How well do first-principles methods describe Ba2LaNbO6 (Fm-3m)?

### Lattice constant a
| source | value | notes |
|---|---|---|
| PBE | 8.746 Å | calculated |
| PBEsol | 8.637 Å | calculated |
| measured | 8.592 Å | cubic |